When the aqueous oxidation of the Si-Si bond of Si(SiH3)3-SiH3 (a cluster model of silicon) by H2O2 (3 further explicit waters, etchant at 1 mol/L, multistep oxidation) is calculated with ωB97M-V/SMD//B3LYP-D4 (remark: this method missed its lab check), the electronic energy of the reactant complex relative to the separated reactants is -20.7 kJ/mol, the electronic energy of the first transition state relative to the separated reactants (Si-O forms and 2 H transfers) is 49.3 kJ/mol, the electronic energy of the intermediate relative to the separated reactants (with the bond whole) is 47.7 kJ/mol, the electronic energy of the second transition state relative to the separated reactants (Si-O forms, Si-Si breaks, O-O breaks and H transfer) is 70.2 kJ/mol and the electronic energy of the product complex relative to the separated reactants is -496.7 kJ/mol.
We ran ωB97M-V/SMD//B3LYP-D4 on the aqueous cleavage of the Si-O bond of SiF2-O in the ring SiF2O(SiH2O)4 (a cluster model of SiO2) by OH⁻ (3 further explicit waters, etchant at 1 mol/L, associative path) (remark: this method missed its lab check) and found that its electronic energy of the reactant complex relative to the separated reactants is -36.1 kJ/mol, its electronic energy of the intermediate relative to the separated reactants (adduct) is -149.6 kJ/mol, its electronic energy of the second transition state relative to the separated reactants (Si-O breaks) is -75.5 kJ/mol and its electronic energy of the product complex relative to the separated reactants is -139.6 kJ/mol.
We ran ωB97M-V/SMD//B3LYP-D4 on Ge–Si bond oxidation by peracetic acid in water (GeH(SiH3)(OH)–SiH3 cluster model of SiGe) (with 3 extra water molecules treated explicitly, 1 mol L⁻¹ etchant, oxidation via a multistep mechanism) (remark: this method missed its lab check) and found that its electronic energy of the reactant complex relative to the separated reactants is -40.0 kJ/mol, its electronic energy of the first transition state relative to the separated reactants (Si-O forms) is 15.5 kJ/mol, its electronic energy of the intermediate relative to the separated reactants (with the bond whole) is -4.2 kJ/mol, its electronic energy of the second transition state relative to the separated reactants (Ge-O forms, Ge-Si breaks, O-O breaks and 2 H transfers) is 17.3 kJ/mol and its electronic energy of the product complex relative to the separated reactants is -496.7 kJ/mol.
When the reaction GeF3-GeH3 + HF2⁻ (Ge-Ge cleavage, aqueous, Ge cluster model) (microsolvated by 3 extra waters, 1 mol/L etchant, associative route) is calculated with ωB97M-V/SMD//B3LYP-D4 (remark: this method missed its lab check), the electronic energy of the reactant complex relative to the separated reactants is -22.2 kJ/mol, the electronic energy of the first intermediate relative to the separated reactants (adduct) is -64.5 kJ/mol, the electronic energy of the second transition state relative to the separated reactants (Ge-F forms and H transfer) is -52.1 kJ/mol, the electronic energy of the second intermediate relative to the separated reactants (adduct) is -63.2 kJ/mol, the electronic energy of the third transition state relative to the separated reactants (Ge-Ge breaks) is 65.3 kJ/mol and the electronic energy of the third intermediate relative to the separated reactants (with the bond broken and a new group on the center) is 60.5 kJ/mol.
When the aqueous cleavage of the Sn-O bond of Sn(OH)3-OGa(OH)2(H2O) (a cluster model of an oxide of In, Ga, Zn or Sn, such as IGZO or ITO) by H3PO4 (3 additional explicit H₂O, etchant at 1 mol L⁻¹, path starting with binding of the new group at the metal center) is calculated with ωB97M-V/SMD//B3LYP-D4 (remark: this method missed its lab check; includes the metal's uptake of water; the metal may hold too few waters; forms with a further bridge, which can be much lower, were left out), the electronic energy of the reactant complex relative to the separated reactants is -124.3 kJ/mol, the electronic energy of the first transition state relative to the separated reactants (Sn-O forms) is -131.2 kJ/mol, the electronic energy of the first intermediate relative to the separated reactants (with the bond whole and a new group other than water on the metal) is -149.2 kJ/mol, the electronic energy of the second transition state relative to the separated reactants (2 H transfers) is -141.3 kJ/mol, the electronic energy of the second intermediate relative to the separated reactants (with the bond whole and a new group other than water on the metal) is -178.5 kJ/mol and the electronic energy of the third transition state relative to the separated reactants (Sn-O forms) is -149.0 kJ/mol.
We ran ωB97M-V/SMD//B3LYP-D4 on aqueous Si–N cleavage of the Si(NH2)3-NH2 cluster model of SiN_x with water as the reactant and H3PO4 as the promoter (microsolvated by 3 extra waters, 1 mol/L etchant, associative route) (remark: this method missed its lab check) and found that its electronic energy of the reactant complex relative to the separated reactants is -80.8 kJ/mol, its electronic energy of the first transition state relative to the separated reactants (Si-O forms) is -53.9 kJ/mol, its electronic energy of the first intermediate relative to the separated reactants (adduct) is -99.4 kJ/mol, its electronic energy of the second transition state relative to the separated reactants (H transfer) is -76.6 kJ/mol, its electronic energy of the second intermediate relative to the separated reactants (adduct) is -86.2 kJ/mol and its electronic energy of the third transition state relative to the separated reactants (2 H transfers) is -84.0 kJ/mol.
We ran ωB97M-V/SMD//B3LYP-D4 on Si–Ge bond oxidation by peracetic acid in water (SiH(GeH3)F–GeH3 cluster model of SiGe) (with 3 extra water molecules treated explicitly, 1 mol L⁻¹ etchant, oxidation via a multistep mechanism) (remark: this method missed its lab check) and found that its electronic energy of the reactant complex relative to the separated reactants is -31.7 kJ/mol, its electronic energy of the first transition state relative to the separated reactants (Si-O forms and H transfer) is -12.5 kJ/mol, its electronic energy of the intermediate relative to the separated reactants (adduct) is -14.5 kJ/mol, its electronic energy of the second transition state relative to the separated reactants (Ge-O forms, Si-Ge breaks, O-O breaks and 2 H transfers) is 20.2 kJ/mol and its electronic energy of the product complex relative to the separated reactants is -505.9 kJ/mol.
We ran ωB97M-V/SMD//B3LYP-D4 on the aqueous cleavage of the Hf-O bond of Hf(OH)3-OTi(OH)3 (a cluster model of doped or mixed HfO2) by water (hydrolysis in pure water, 3 additional explicit water molecules) (remark: this method missed its lab check; includes the metal's uptake of water; the metal may hold too few waters; forms with a further bridge, which can be much lower, were left out) and found that its electronic energy of the reactant complex relative to the separated reactants is -121.4 kJ/mol, its electronic energy of the transition state relative to the separated reactants (Hf-O breaks) is -48.3 kJ/mol and its electronic energy of the product complex relative to the separated reactants is -96.2 kJ/mol.
We ran ωB97M-V/SMD//B3LYP-D4 on the aqueous cleavage of the Si-Si bond of SiHF2-SiH3 (a cluster model of silicon) by OH⁻ (3 further explicit waters, etchant at 1 mol/L, associative path) (remark: this method missed its lab check) and found that its electronic energy of the reactant complex relative to the separated reactants is -22.3 kJ/mol, its electronic energy of the first intermediate relative to the separated reactants (adduct) is -133.2 kJ/mol, its electronic energy of the second transition state relative to the separated reactants (Si-Si breaks) is -77.8 kJ/mol, its electronic energy of the second intermediate relative to the separated reactants (with the bond broken and a new group on the center) is -87.1 kJ/mol, its electronic energy of the third transition state relative to the separated reactants (2 H transfers) is -69.2 kJ/mol and its electronic energy of the product complex relative to the separated reactants is -246.1 kJ/mol.
When the aqueous cleavage of the Si-Cl bond of Si(OSiH3)2(OH)-Cl (a cluster model of SiO2 with leftover Cl) by water (associative mechanism, in pure water, 3 extra water molecules treated explicitly) is calculated with ωB97M-V/SMD//B3LYP-D4 (remark: this method missed its lab check), the electronic energy of the reactant complex relative to the separated reactants is -35.8 kJ/mol, the electronic energy of the first transition state relative to the separated reactants (Si-O forms) is -14.8 kJ/mol, the electronic energy of the intermediate relative to the separated reactants (adduct) is -28.0 kJ/mol, the electronic energy of the second transition state relative to the separated reactants (Si-Cl breaks and 2 H transfers) is -23.6 kJ/mol and the electronic energy of the product complex relative to the separated reactants is -75.4 kJ/mol.
We ran ωB97M-V/SMD//B3LYP-D4 on the aqueous cleavage of the Ga-O bond of Ga(OH)2(H2O)-OZn(OH)(H2O)2 (a cluster model of an oxide of In, Ga, Zn or Sn, such as IGZO or ITO) by water (hydrolysis in pure water, 3 additional explicit water molecules) (remark: this method missed its lab check; includes the metal's uptake of water; the metal may hold too few waters; forms with a further bridge, which can be much lower, were left out) and found that its electronic energy of the reactant complex relative to the separated reactants is -69.0 kJ/mol, its electronic energy of the transition state relative to the separated reactants (Ga-O breaks) is -18.0 kJ/mol and its electronic energy of the product complex relative to the separated reactants is -60.0 kJ/mol.
When the aqueous cleavage of the Ga-N bond of [Ga(OH)3-NH2]⁻ (a cluster model of GaN in an alkali) by HCl (3 further explicit waters, etchant at 1 mol/L, its parts already together, a path on which the metal first binds the new group) is calculated with ωB97M-V/SMD//B3LYP-D4 (remark: this method missed its lab check; includes the metal's uptake of water; the metal may hold too few waters), the electronic energy of the reactant complex relative to the separated reactants is -171.3 kJ/mol, the electronic energy of the first transition state relative to the separated reactants (Ga-Cl forms) is -164.9 kJ/mol, the electronic energy of the intermediate relative to the separated reactants (with the bond whole and a new group other than water on the metal) is -167.2 kJ/mol, the electronic energy of the second transition state relative to the separated reactants (Ga-N breaks) is -135.9 kJ/mol and the electronic energy of the product complex relative to the separated reactants is -146.5 kJ/mol.